{"compound": "Zr₅Zn₄Al", "space_group": "P4/mmm, no. 123", "method": "HSE12s", "remark": "doubtful: it relaxed to a cell whose proportions differ from the given one's by over 8%", "calculated Eg [eV]": 0.00}
{"compound": "InSH", "space_group": "P6̄m2, no. 187", "system": "lattice parameters set to ScSH values", "method": "PBEsol", "DOS within ~0.2 eV of EF [states/eV per atom]": 0.293, "⟨vF⟩ [10⁵ m/s]": 5.553, "VRH shear modulus G [GPa]": 19.47, "Hill-averaged Young's modulus [GPa]": 56.43, "C11 [GPa]": 208.0, "C12 [GPa]": 185.6}